Formula	Symmetry	Theory	Result
AlB3O6	P1	r²SCAN	formation energy -2.67 eV/atom
CoFe2O4	P4122	r2SCAN+U	theoretical smallest direct gap 2.14 eV